First-principles data

Crystal  Symmetry  Case  Method  Remark  Result
InGaAs2  -  indium recoil atom, CuAu-ordered zinc blende structure, bonded to 4 As, 144-atom cell at 0 K, kicked about 3° off [100], 56° from pointing at a bonded neighbour, on a line that passes 1.9 Å from the As atom 4.5 Å ahead  r²SCAN molecular dynamics  not checked against measurements; from the kinematics of one head-on collision with a free atom  E_min of H ions to transfer E_d (any surviving defect) 522 eV; E_min of He ions to transfer E_d (any surviving defect) 138 eV; E_min of B ions to transfer E_d (any surviving defect) 57.2 eV; E_min of F ions to transfer E_d (any surviving defect) 36.9 eV; E_min of Ar ions to transfer E_d (any surviving defect) 23.5 eV; E_min of As ions to transfer E_d (any surviving defect) 18.8 eV
ruthenium substituted for silicon at the (101) twin boundary in C54-structured TiSi2  -  one solute atom per 0.80 nm², with a the shortest axis and c the longest  r2SCAN meta-GGA  not checked against measurements; the host has moments that may be an artifact  ΔW_sep per solute atom (Rice-Wang), as-cleaved solute site, negative for embrittlement -0.56 eV; solute-induced change in work of separation, without solute migration to a more stable surface site -0.11 J m⁻²; energy to transfer the solute from a substitutional site in bulk TiSi2 to the free-surface site where cleavage leaves it -1.65 eV
amorphous oxide of In and Zn in the atomic ratio 1:2  -  H atom (neighbours In at 1.84 Å (which has 5 O), In at 2.00 Å (4 O); nearest O at 2.65 and 2.71 Å) at an O vacancy holding two H (charge 0; as two H on metals; the missing O was bonded to 2 In and 2 Zn; nearest metals Zn at 1.9 Å, In at 2.4 Å, Zn at 2.6 Å, In at 2.8 Å and Zn at 3.0 Å)  r2SCAN meta-GGA  such values missed their lab check, which had only other elements; a learned potential made the glass  electric quadrupole coupling constant C_Q of the ²H nucleus 0.063 MHz; η (EFG) 0.12
Y-doped antipolar orthorhombic Pbca Hf0.5Zr0.5O2 with 12.5% Y on the cation sites and 3.12% charge-compensating O vacancies on the O sites  -  clamped to the polar phase's (001) plane at 0% biaxial strain, in its own lowest orientation, one quasi-random Hf14Zr14Y4O62 cell  r2SCAN meta-GGA  not checked against measurements  minimum pseudocubic lattice parameter 5.090 Å; middle pseudocubic lattice parameter 5.133 Å; long-axis lattice parameter of the pseudocubic cell 5.273 Å
hafnium oxide (HfO2)  Pca21  O vacancy defect neighboring C on the O site, charge +3, spin 1/2, on the O site with 3 Hf at a mean 2.10 Å and the O site with 4 Hf at a mean 2.18 Å, about C1 symmetry, nucleus: Hf with 6 O at 2.03 to 2.22 Å and 1 C at 2.32 Å, 2.32 Å from the atom with the most spin  DD-PBE0 on HSE06 geometries  the electron may be partly the host's own; the isotropic part lacks core polarization  Hf-177 isotropic HFCC -11.7 MHz; ¹⁷⁷Hf dipolar HFC A_dip (A∥ = A_iso + 2A_dip) 2.23 MHz
HZO (HfZrO4)  Pc  Si on the Hf site neighboring F on the O site, polar orthorhombic phase, Hf and Zr in alternate (001) planes, charge 0, spin 1/2, on the O site with 2 Hf and 1 Zr at a mean 2.11 Å, about C1 symmetry, nucleus: Si with 3 O at 1.68 to 1.72 Å, part of the defect and with the most spin  DD-PBE0 on HSE06 geometries  this charge is never the stable one  local spin population from Voronoi analysis 0.592 electrons
alpha-quartz germanium dioxide  P3121  Pd at an interstitial site, in the lowest form on its migration path  r2SCAN meta-GGA  a rival form or path lies close; not checked against measurements  minimum eigenvalue of the elastic dipole tensor P(q = +2), electron chemical potential at the VBM (positive for a defect that expands the host) -1.7 eV; elastic dipole P_mid (intermediate eigenvalue, positive for outward expansion of the crystal), charge +2, E_F = VBM 1.6 eV; elastic dipole tensor, max. principal value (q = +2, E_F at VBM, > 0 for expansion) 5.6 eV
MFM capacitor at V = 0 (film: Pca21 Hf0.5Zr0.5O2 (001), both electrodes: IrO2 (100) with O termination)  -  8 cation planes thick, ordered alloy, rutile IrO2 strained to fit the film, abrupt single-domain model, polarization counted from cubic fluorite, with 1/2 O removed for each outermost cation at its top interface, at the top electrode  spin-polarized r²SCAN+rVV10 on geometries relaxed without spin  the same calculation in r2SCAN+rVV10 missed its lab check; an electrode reconstructed; includes any change in the interface's bonding  electron barrier change ΔΦ_n upon polarization switching (away from the electrode minus toward it) 0.64 eV
cadmium-doped wurtzite ZnO (8.33% of cation sites)  -  (0001) film at -2% biaxial strain, one quasi-random Zn44Cd4O48 cell  r2SCAN meta-GGA  not checked against measurements  unit-cell dimension a 3.202 Å; unit-cell dimension along the c axis 5.359 Å
Mo(110), with half a layer of O in threefold hollows (2×1)  -  Cl atom (bonded to 3 Mo of the surface) of reacted ClF3 (split into Cl (on Mo) and 3 × F (on Mo)), coverage 0.89 per nm²  r²SCAN ΔSCF on r²SCAN+rVV10 geometries  its lab check passed, but had no case like this; other products may be lower  BE(Cl 2p3/2) relative to the Fermi edge with single-line experimental calibration 198.69 eV
polar orthorhombic (Pca21) HfO2 with Ti on 12.5% of the cation sites  -  (001) film at +2% biaxial strain, one quasi-random Hf28Ti4O64 cell, uniform polarization reversal with the polar and spacer layers swapping roles  DFT-LDA  not checked against measurements  energy barrier to polarisation reversal, ΔE_b 4.8 meV per formula unit; end-point energy difference of the switching path (final minus initial) at fixed dopant arrangement -1.1 meV per formula unit; spontaneous polarization P_s (half the switched charge along c) 46.7 μC/cm²
cubic yttrium oxide  Ia-3  Cl on the O site, charge -1, spin 1, about C1 symmetry, nucleus: Y with 5 O at 2.18 to 2.45 Å and 1 Cl at 2.66 Å, with the most spin  HSE06 hybrid DFT  -  local spin population from Voronoi analysis 0.271 electrons; l = 0 projected spin population in the atom's PAW sphere 0.020 electrons; p-projected spin magnetization within the atom's PAW sphere 0.040 electrons; N_d↑ − N_d↓ in the atom's PAW sphere 0.133 electrons; f-projected spin magnetization within the atom's PAW sphere 0.004 electrons
bixbyite-structure In2O3(111) surface hydroxylated with 3.4 bridge-bonded OH per nm²  -  reaction O-In(acac)2* + H2O → O-In(OH)(acac)* + Hacac (co-reactant's ligand exchange; following O-H* + In(acac)3 → O-In(acac)2* + Hacac; the grafted In is bonded to one O and one OH of the surface), 1.78 nm² cell  rev-vdW-DF2//r²SCAN+rVV10  r2SCAN+rVV10 missed its lab check on barriers; a higher saddle may lie on the way; a lower path may exist; the barrier may be largely the molecule's release from another site  E_a from the adsorbed state 1.34 eV; TS energy vs. separated reactants 0.23 eV; barrier for the back reaction of the adsorbed products 0.46 eV; energetic span δE, max(E_j − E_i) with state j after state i, desorption included 2.13 eV
wurtzite gallium nitride  -  Li at an interstitial site neighboring Mn on the Ga site, charge +1, spin 2, about C1 symmetry  HSE06 hybrid DFT  -  combined contribution of all gallium atoms to the net spin magnetisation 0.10 electrons; combined contribution of all lithium atoms to the net spin magnetisation 0.02 electrons; combined contribution of all manganese atoms to the net spin magnetisation 3.80 electrons; combined contribution of all nitrogen atoms to the net spin magnetisation 0.07 electrons
substitutionally Cl-doped w-CdSe (P6₃mc), Cl_Se at 1.39% site fraction of the Se sublattice, 2.4×10²⁰ cm⁻³  -  periodic array of neutral dopants, at the undoped r2SCAN+rVV10 lattice, no spin-orbit coupling  r2SCAN meta-GGA  the same calculation in HSE06 missed its lab check  rigid-band blue shift of the absorption edge of the undoped host at the same electron density 0.905 eV; optical effective mass for the same electron doping modeled by a rigid Fermi-level shift in the undoped host 0.260 m_e; unscreened plasma energy of the undoped host in the rigid-band approximation at the same electron concentration 1.14 eV
bare Ge(111), with adatoms and rest atoms (2×2)  -  recoil ejection of Ge from the surface, kick along the outward normal to the Ge atom, which has 4 Ge-Ge bonds to the surface and is outermost, 1.66 nm² cell at 0 K, one trajectory after a recoil of 5.939 eV  r²SCAN molecular dynamics  -  ΔE_pot(t = 14.58 fs) 0.90 eV; ΔE_pot(t = 27.55 fs) 2.01 eV; ΔE_pot(t = 46.01 fs) 3.20 eV; ΔE_pot(t = 69.19 fs) 4.00 eV; ΔE_pot(t = 93.47 fs) 4.39 eV; ΔE_pot(t = 128.84 fs) 4.66 eV
step CH2N* → HCN* + H* on Si-precovered CsCl-type RuSi(110) (Ru/Si termination, 14.4 Si nm⁻²)  -  0.97 nm² cell  optB88-vdW//rev-vdW-DF2  the same calculation in rev-vdW-DF2 missed its lab check on clean surfaces' barriers; the surface itself rearranges  reverse activation barrier from the separately adsorbed products 1.24 eV
gaseous SiMeI  -  name: iodo(methyl)silicon  binary-encounter-Bethe (BEB) theory on G0W0 levels//ωB97X-D3(BJ)  not checked against measurements  total electron ionization cross section at 70 eV 12.6 Å²; total electron ionization cross section at 100 eV 11.6 Å²; total electron ionization cross section at 200 eV 8.43 Å²; total electron ionization cross section at 500 eV 4.63 Å²; total electron ionization cross section at 1000 eV 2.73 Å²
gas-phase ligand exchange between RuOF4 and SiH(CH3)3 to form RuH(O)F3 and SiF(CH3)3  -  -  ωB97M-V//ωB97X-D3(BJ)  -  Eckart tunnelling correction κ for the highest-energy TS at 100 °C 1; Eckart tunnelling correction κ for the highest-energy TS at 200 °C 1; Eckart tunnelling correction κ for the highest-energy TS at 300 °C 1; Eckart tunnelling correction κ for the highest-energy TS at 400 °C 1
non-crystalline In–Ga–Zn oxide with [In]:[Ga]:[Zn] = 2:1:2  -  In atom (bonded to 5 O; to 6 O without the defect; 2.61 Å from the defect) at an O vacancy (charge +2; the missing O was bonded to 2 In, 1 Ga and 1 Zn; nearest metals Ga at 1.6 Å, Zn at 2.1 Å, In at 2.6 Å, In at 2.8 Å and Zn at 3.4 Å)  LAK on r²SCAN geometries  such values missed their lab check, which had only other elements; a learned potential made the glass  ¹¹⁵In nuclear quadrupole coupling constant (C_Q) -217 MHz
a single Y adatom on monolayer WS2  -  -  rev-vdW-DF2  the same calculation in r2SCAN+rVV10 missed its lab check on metal adatoms  adsorption energy referenced to the isolated gas-phase atom (negative if bound) -1.924 eV
the aqueous equilibrium [Fe(H2O)6]³⁺ + C7H5O2⁻ ⇌ [Fe(C7H5O2)(H2O)5]²⁺ + H2O  -  ligand, in any protonation state: benzoate  ωB97M-V/C-PCM//B3LYP-D4 with no outer waters  the same calculation in ωB97M-V/SMD missed its lab check  common logarithm of the equilibrium binding constant at 25 °C 22.9
reaction W(C6H6)2* + O* → W(C6H6)* + cyclo[CH(O)CHCHCHCHCH]* on W(110)  -  -  harmonic transition-state theory on r²SCAN+rVV10//rev-vdW-DF2  the same calculation in rev-vdW-DF2 missed its lab check on barriers; only an estimate, as no saddle converged  log10 of the forward rate constant in site⁻¹ s⁻¹ at 200 °C and unit coverages -4.0; log10 of the forward rate constant in site⁻¹ s⁻¹ at 300 °C and unit coverages -1.1; log10 of the forward rate constant in site⁻¹ s⁻¹ at 400 °C and unit coverages 0.9
gallium arsenide (GaAs)  F-43m  periodically ordered alloy containing 1 Sn_Ga per 8 Ga lattice sites, neutral Ga7SnAs8 cell of symmetry F-43m, in tension along [111], other stresses relaxed  GGA-PBEsol  not checked against measurements; earlier instabilities weren't tested  tensile σ_ideal (first true-stress peak) 11.0 GPa; nominal tensile strain at the stress maximum 17.5 %; relative change in ideal tensile strength (ITS) compared with the undoped material -14.4 %
dititanium nitride (Ti2N)  P42/mnm  vacancy-mediated migration of Na, on Ti's site, paired with a vacancy of Ti, rich limits set by the pure elements or spontaneous vacancies, ignoring other compounds  optB86b-vdW on r²SCAN geometries  the same calculation in r2SCAN missed its lab check; diffusion in real samples may be far faster  diffusion activation energy at the equilibrium vacancy concentration under Ti-rich conditions 5.86 eV; diffusion activation energy at the equilibrium vacancy concentration under N-rich conditions 3.69 eV
α-cristobalite SiO2(101) with 4.9 single Si-OH groups per nm²  -  reaction O-VO(OiPr)2* + H → O-VO(OiPr)* + iPrOH (ligand's removal by a hydrogen atom; following O-H* + VO(OiPr)3 → O-VO(OiPr)2* + iPrOH; the grafted V is bonded to one O of the surface), 1.63 nm² cell  r²SCAN+rVV10  not checked against measurements  E_ads before reaction (negative = bound) -0.05 eV; reaction energy from separated reactants to separated products -0.89 eV; ΔE_rxn from the separated reactants to the adsorbed products, prior to desorption -2.08 eV; product desorption energy 1.20 eV
ALD surface step RhCl(PF3)2* + Si* → Rh(PF3)2* + SiCl* on Rh(211) with 4.5 nm⁻² of preadsorbed Si  -  1.78 nm² cell  r²SCAN+rVV10//rev-vdW-DF2  the same calculation in rev-vdW-DF2 missed its lab check on clean surfaces' barriers; the clean surface was searched harder than the layer; the slab's lower magnetic state isn't used; the clean surface's cell may differ in width  ΔE_a,app (covered − clean), with gas-phase reference states 0.10 eV
Te-doped AlN (P63mc, 2.78% of N sites substituted, 1.3×10²¹ cm⁻³)  -  periodic array of neutral dopants, at the undoped r2SCAN lattice, site symmetry m, no spin-orbit coupling  r2SCAN meta-GGA  not checked against measurements  mag. moment/dopant 1 μB; magnetisation projected onto the Te atom 0.00 μB; magnetic moment on the neighbours of Te 0.14 μB
monoclinic zirconia  -  Sc on the Zr site neighboring Nb on the Zr site, charge +1, spin 1/2, about C1 symmetry, nucleus: Zr with 7 O at 2.06 to 2.26 Å, 2.26 Å from the atom with the most spin  DD-PBE0 on HSE06 geometries  a lower, rearranged state exists; the isotropic part is numerically unsure by about 3 MHz; the isotropic part lacks core polarization  ⁹¹Zr isotropic hyperfine coupling constant 8.74 MHz
iridium oxide (IrO2)  P42/mnm  interstitial Ti (Ti_i) diffusion  r2SCAN meta-GGA  a structure wasn't relaxed in its final electronic state  Q_Bader(Ti), lowest-energy state 1.95 e; Ti magnetic moment in the lowest-energy configuration 0 μB; relaxation volume in the lowest-energy state 12.2 Å³; shortest Ti–O interatomic distance in the most stable configuration 1.94 Å; shortest Ti–Ir interatomic distance in the most stable configuration 2.45 Å
non-crystalline In–Ga–Zn oxide with [In]:[Ga]:[Zn] = 1:4:1  -  O atom (neighbours Ga at 1.91 Å (which has 5 O), Ga at 2.02 Å (4 O), In at 2.32 Å (6 O), In at 2.35 Å (6 O); 1.75 Å from the defect) at an O vacancy (charge +2; the missing O was bonded to 3 Ga; nearest metals Ga at 1.6 Å, Ga at 2.3 Å, Ga at 3.0 Å, Ga at 3.2 Å and Ga at 3.3 Å), 1 eV broadening, energy scale calibrated to ZnO's measured peak  r²SCAN with a full core hole  such values missed their lab check; a learned potential made the glass; includes a lasting rearrangement of the glass  O K-edge NEXAFS peak position (5th of 5) 545.4 eV
hydroxylated anatase TiO2(001), with 4.7 terminal OH per nm²  -  C atom (in C9H24N3Ti; bonded to 3 H and N; one of 3 alike) of the adsorbed product of the step O-H* + Ti(NEtMe)4 → O-Ti(NEtMe)3* + HNEtMe, coverage 0.78 per nm²  r²SCAN ΔSCF on r²SCAN+rVV10 geometries  not checked against measurements; the real surface's full reconstruction is left out; the product may have lower forms  core-level C 1s binding-energy shift (relative to C bonded to 3 H and N in gaseous Ti(NEtMe)4, a mean over 4 such atoms) -0.30 eV; initial-state part of the C 1s shift (relative to C bonded to 3 H and N in gaseous Ti(NEtMe)4, a mean over 4 such atoms) 0.66 eV; final-state (screening) part of the C 1s shift (relative to C bonded to 3 H and N in gaseous Ti(NEtMe)4, a mean over 4 such atoms) -0.96 eV